Formula, System, Functional, Remark, ΔE for O transfer (film → electrode) [eV]
ferroelectric o-phase (Pca21) Hf0.5Zr0.5O2 (001) layer between two grounded Cr (110) contacts, "8 cation planes thick, ordered alloy, bcc Cr strained to fit the film, abrupt single-domain model, polarization counted from cubic fluorite, polarized from bottom to top, with one O moved from the film's outermost layer into the electrode at the top interface, one per 79 Å², neutral cell", PBEsol with a finer k-mesh on r²SCAN+rVV10 geometries, the same calculation in r2SCAN+rVV10 missed its lab check; the electrode is strained by up to 5.4%, 2.70